Calculated properties

Q: What does HSE06 hybrid DFT give for B on Si's site next to N on Si's site in diamond cubic Si in Fd-3m (charge -1, spin 1/2, about C3v symmetry, nucleus: Si with 4 Si at 2.35 to 2.36 Å, 8.13 Å from the atom with the most spin, mean of 3 alike) (remark: sensitive to the k-mesh; rough, as it's sensitive to the k-mesh; the isotropic part lacks core polarization)?
A: The isotropic hyperfine interaction with the ²⁹Si nucleus is -4.75 MHz and the ²⁹Si anisotropic hyperfine parameter b (with A∥ = a + 2b) is -0.23 MHz.